First-principles data

- SrIrBN (#129): DFT-PBEsol formation energy -0.81 eV per atom
- MgRh2Si (Cmcm): DFT-PBEsol volume 14.1 Å³ per atom